DD-PBE0 on HSE06 geometries gives the (Al$_{\mathrm{Zr}}$–F$_{\mathrm{i}}$) defect complex in baddeleyite (zirconia) (charge -1, spin 1/2, about C1 symmetry, nucleus: O with 3 Zr at 2.05 to 2.11 Å, 4.6 Å from the atom with the most spin) (remark: this charge is never the stable one) an isotropic hyperfine parameter a for ¹⁷O of -4.31 MHz, an electron–nuclear dipolar coupling constant T for ¹⁷O (A∥ = A$_{iso}$ + 2T) of -3.13 MHz, a ¹⁷O NQCC of -0.79 MHz and a ∫(ρ↑ − ρ↓) dV over the atom's Voronoi cell of 0.018 electrons.

DD-PBE0 on HSE06 geometries gives substitutional Tc on the Hf site in monoclinic HfO$_{2}$ (charge +1, spin 1, about C1 symmetry, nucleus: O with 1 Tc at 2.08 Å and 3 Hf at 2.19 to 2.29 Å, 2.08 Å from the atom with the most spin) an isotropic hyperfine parameter a for ¹⁷O of -2.00 MHz, an electron–nuclear dipolar coupling constant T for ¹⁷O (A∥ = A$_{iso}$ + 2T) of 3.23 MHz, a ¹⁷O NQCC of -3.89 MHz and a ∫(ρ↑ − ρ↓) dV over the atom's Voronoi cell of 0.051 electrons.

HSE06 gives the (C$_{\mathrm{Si}}$–Na$_{\mathrm{i}}$) defect complex in low quartz (silica) (charge 0, spin 1/2, about C1 symmetry, nucleus: O with 1 C at 1.32 Å and 1 Si at 1.61 Å, 1.32 Å from the atom with the most spin) an isotropic hyperfine parameter a for ¹⁷O of -84.1 MHz, an electron–nuclear dipolar coupling constant T for ¹⁷O (A∥ = A$_{iso}$ + 2T) of -14.9 MHz, a ¹⁷O NQCC of -10.3 MHz, a η$_{EFG}$ of 0.16, a ∫(ρ↑ − ρ↓) dV over the atom's Voronoi cell of 0.090 electrons and a local s-channel spin population (PAW-sphere projection) of 0.009 electrons.

DD-PBE0 on HSE06 geometries gives the (S$_{\mathrm{O}}$–V$_{\mathrm{O}}$) defect complex in β-gallium oxide (charge +1, spin 1/2, on the O site with 3 Ga at a mean 1.91 Å and the O site with 3 Ga at a mean 1.91 Å, about C1 symmetry, nucleus: O with 3 Ga at 1.84 to 1.95 Å, 1.86 Å from the atom with the most spin) (remark: this charge is never the stable one) an isotropic hyperfine parameter a for ¹⁷O of -57.4 MHz, an electron–nuclear dipolar coupling constant T for ¹⁷O (A∥ = A$_{iso}$ + 2T) of -11.0 MHz, a ¹⁷O NQCC of 6.69 MHz and a ∫(ρ↑ − ρ↓) dV over the atom's Voronoi cell of 0.068 electrons.

DD-PBE0 on HSE06 geometries gives the (Ge$_{\mathrm{Y}}$–V$_{\mathrm{O}}$) defect complex in cubic yttrium oxide (charge 0, spin 1/2, on the Y site with 6 O at a mean 2.28 Å, about C1 symmetry, nucleus: O with 3 Y at 2.14 to 2.23 Å, 3.0 Å from the atom with the most spin) (remark: this charge is never the stable one) an isotropic hyperfine parameter a for ¹⁷O of -30.7 MHz, an electron–nuclear dipolar coupling constant T for ¹⁷O (A∥ = A$_{iso}$ + 2T) of -5.93 MHz, a ¹⁷O NQCC of -1.53 MHz and a ∫(ρ↑ − ρ↓) dV over the atom's Voronoi cell of 0.052 electrons.

HSE06 predicts that a Ni$_{\mathrm{Hf}}$ center in hafnon (hafnium silicate) (charge -1, spin 3/2, about Cs symmetry, nucleus: O with 1 Si at 1.62 Å, 1 Hf at 2.10 Å and 1 Ni at 2.13 Å, 2.13 Å from the atom with the most spin, mean of 2 alike) has an isotropic hyperfine parameter a for ¹⁷O of -18.2 MHz, an electron–nuclear dipolar coupling constant T for ¹⁷O (A∥ = A$_{iso}$ + 2T) of -9.90 MHz, a ¹⁷O NQCC of 4.25 MHz, a η$_{EFG}$ of 0.25, a ∫(ρ↑ − ρ↓) dV over the atom's Voronoi cell of 0.161 electrons and a local s-channel spin population (PAW-sphere projection) of 0.008 electrons.

r2SCAN on HSE06 geometries predicts that an Os$_{\mathrm{Ti}}$ center in rutile (titanium dioxide) (charge +2, spin 1, about C2h symmetry, nucleus: O with 3 Ti at 1.90 to 1.97 Å, 5.44 Å from the atom with the most spin, mean of 2 alike) (remark: in a test radical the isotropic part was over 25% off the all-electron value) has an isotropic hyperfine parameter a for ¹⁷O of -1.14 MHz and an electron–nuclear dipolar coupling constant T for ¹⁷O (A∥ = A$_{iso}$ + 2T) of -0.09 MHz.

HSE06 predicts that the (Ge$_{\mathrm{Al}}$–Si$_{\mathrm{Al}}$) defect complex in α-alumina (space group R$\bar{3}$c, rhombohedral) (charge -1, spin 1/2, about C3 symmetry, nucleus: O with 4 Al at 1.87 to 1.99 Å, 2.81 Å from the atom with the most spin, mean of 3 alike) (remark: this charge is never the stable one) has an isotropic hyperfine parameter a for ¹⁷O of -55.1 MHz, an electron–nuclear dipolar coupling constant T for ¹⁷O (A∥ = A$_{iso}$ + 2T) of -5.77 MHz, a ¹⁷O NQCC of 2.45 MHz, a η$_{EFG}$ of 0.40, a ∫(ρ↑ − ρ↓) dV over the atom's Voronoi cell of 0.052 electrons and a local s-channel spin population (PAW-sphere projection) of 0.006 electrons.

HSE06 gives the (Li$_{\mathrm{Mg}}$–N$_{\mathrm{O}}$) defect complex in magnesium oxide (charge -1, spin 1/2, about C4v symmetry, nucleus: O with 6 Mg at 2.09 to 2.15 Å, 2.97 Å from the atom with the most spin, mean of 4 alike) an isotropic hyperfine parameter a for ¹⁷O of -4.71 MHz, an electron–nuclear dipolar coupling constant T for ¹⁷O (A∥ = A$_{iso}$ + 2T) of -2.98 MHz, a ¹⁷O NQCC of -0.10 MHz, a ∫(ρ↑ − ρ↓) dV over the atom's Voronoi cell of 0.015 electrons, a local s-channel spin population (PAW-sphere projection) of 0.001 electrons and a spin-up minus spin-down p occupation in the atom's PAW sphere of 0.013 electrons.

DD-PBE0 on HSE06 geometries gives the (Al$_{\mathrm{Ge}}$–N$_{\mathrm{O}}$) defect complex in rutile germanium dioxide (charge +1, spin 1/2, about C1 symmetry, nucleus: O with 2 Ge at 1.85 to 1.87 Å and 1 Al at 1.92 Å, 2.39 Å from the atom with the most spin) (remark: this charge is never the stable one) an isotropic hyperfine parameter a for ¹⁷O of -9.50 MHz, an electron–nuclear dipolar coupling constant T for ¹⁷O (A∥ = A$_{iso}$ + 2T) of -12.3 MHz, a ¹⁷O NQCC of 6.32 MHz and a ∫(ρ↑ − ρ↓) dV over the atom's Voronoi cell of 0.068 electrons.

r2SCAN on HSE06 geometries predicts that Y on Zr's site in ZrSiO4 (space group I41/amd) (charge 0, spin 1/2, about C1 symmetry, nucleus: O with 1 Si at 1.66 Å and 2 Zr at 2.22 to 2.29 Å, 2.32 Å from the atom with the most spin) (remark: the defect's images may have set the spin's place; in a test radical the isotropic part was over 25% off the all-electron value) has an isotropic hyperfine parameter a for ¹⁷O of -58.6 MHz and an electron–nuclear dipolar coupling constant T for ¹⁷O (A∥ = A$_{iso}$ + 2T) of -52.3 MHz.

HSE06 predicts that Ag on Zn's site next to N on O's site in wurtzite ZnO (space group P63mc) (charge -1, spin 1/2, about C3v symmetry, nucleus: O with 4 Zn at 1.95 to 2.02 Å, 3.08 Å from the atom with the most spin, mean of 3 alike) has an isotropic hyperfine parameter a for ¹⁷O of -10.5 MHz, an electron–nuclear dipolar coupling constant T for ¹⁷O (A∥ = A$_{iso}$ + 2T) of -2.99 MHz, a ¹⁷O NQCC of 0.54 MHz, a η$_{EFG}$ of 0.21, a ∫(ρ↑ − ρ↓) dV over the atom's Voronoi cell of 0.016 electrons and a local s-channel spin population (PAW-sphere projection) of 0.001 electrons.